With DFT-r2SCAN, we obtain for the hafnium ruthenium phosphide Hf3Ru4P4 (Immm, orthorhombic) a N(EF) including spin-orbit coupling of 0.41 per eV per atom and a cohesive energy with SOC of 6.09 eV per atom.
Calculations on intermetallic ZrInBi (P4/nmm, tetragonal) with r2SCAN+rVV10 yield a N(EF) including spin-orbit coupling of 0.47 per eV per atom.